First-principles data

Compound & System & Functional & Remark & Passivation reaction energy (negative if exothermic) exchanging atoms with fcc Al and Si (Fermi level at mid-gap of amorphous Si3N4) [eV] \\
\hline
Si dangling bond (backed by two N and one O) with Al in place of the Si near the interface of SiO2 on Si3N4 & 0.7 Å into the amorphous Si3N4 from interface 2 & HISS & one site in one model; includes a wider rearrangement of the stack; a hybrid's energy for a metal is a doubtful reference; not checked against measurements & -1.93 \\